## dissociation of adsorbed CH3CH into adsorbed CH3C and H on Rh(100)
harmonic transition-state theory on rev-vdW-DF2 results
remark: this method missed its lab check on barriers
log10 of the forward rate constant in s⁻¹ (200 °C): 13.0
log10 of the forward rate constant in s⁻¹ (300 °C): 13.1
log10 of the forward rate constant in s⁻¹ (400 °C): 13.1
log10 of the backward rate constant in s⁻¹ (300 °C, per site at unit coverages): 4.9

## elementary step COOH* + * → CO* + OH* on Ir(100)
harmonic transition-state theory on rev-vdW-DF2 results
remark: this method missed its lab check on barriers
log10 of the forward rate constant in s⁻¹ (200 °C): 8.2
log10 of the forward rate constant in s⁻¹ (300 °C): 9.1
log10 of the forward rate constant in s⁻¹ (400 °C): 9.8
log10 of the backward rate constant in s⁻¹ (300 °C, per site at unit coverages): 2.2